Computed values

At the DFT (r2SCAN) level, defect complex of Ga_In and H near the interface of amorphous HfO$_2$ on amorphous In$_2$O$_3$ (3.1 Å into the amorphous In2O3 from interface 1) (remark: one site in one model; a metastable level in HSE06; the glass itself may hold the carrier; the same calculation in HSE06 missed its lab check) shows a defect level (+3/+2) above E$_V$ of a-In$_2$O$_3$ of 1.08 eV and a defect level (+2/+1) above E$_V$ of a-In$_2$O$_3$ of 0.10 eV.